DFT results

Mn4Fe3Ga2 [P-1]
functional: r2SCAN meta-GGA
calculated band-gap energy: 0.0 eV